Calculated properties

DFT-HSE06 gives the (110) surface of HfAu5 (C2/m) (14.4 Å film) an E_vac − EF of 4.94 eV.